Compound, Space group, Case, Theory, Remark, Result
YCuSe2, C2/m, "Cu on Y's site, in the growth that favours it most", r2SCAN with HSE06 band edges, further charges may be stable, midgap formation energy 0.41 eV
La7GdO12, I2_12_12_1, "(101) surface, terminated by La over LaGdO6, from the bulk band edges", r2SCAN, -, VBM depth below vacuum 4.49 eV
ordered TiTe1.5Se0.5, Pm, -, r2SCAN+rVV10, -, exfoliation energy 21.2 meV/Å^2; per-atom exfoliation energy 84 meV/atom; monolayer density of states at the Fermi level 0.38 per eV per atom; electrostatic potential step across the monolayer 0.03 eV; layer thickness d (between outermost atomic centres) 3.50 Å
MgGeN2 (magnesium germanium nitride), Cm, "antisite Ge on the N sublattice, Wyckoff position 2a at (0.2, 0, 0.09), chemical potentials set by the host's decomposition phases", r2SCAN with HSE06 band edges, further charges may be stable, charge-state +3 formation energy (E_F at the VB maximum) 3.47 eV; charge-state +2 formation energy (E_F at the VB maximum) 3.29 eV; charge-state +1 formation energy (E_F at the VB maximum) 3.51 eV; charge-state 0 formation energy (E_F at the VB maximum) 4.38 eV; charge-state -1 formation energy (E_F at the VB maximum) 6.40 eV